{"formula": "diffusion of the pair of substitutional S and a vacancy on Cu sites along the (211) twin boundary in θ-CuAl2", "xc": "RPBE", "remark": "not checked against measurements; the defect's lowest form includes an antisite, and might come apart", "segregation energy of the defect from the CuAl2 lattice interior (negative = trapped at the boundary) [eV]": -0.73}
{"formula": "diffusion of the interstitial O along the coincidence interface of Al-terminated θ-CuAl2(001) with Ta-terminated WC-type TaN(0001)", "case": "3:15 heterointerface supercell, azimuthal angle 15°, misfit strain of 0.1% and -3.7% accommodated in TaN", "xc": "PBEsol", "remark": "the same calculation in r2SCAN missed its lab check; an idealized interface", "segregation energy of the defect from the CuAl2 lattice interior (negative = trapped at the boundary) [eV]": -0.69}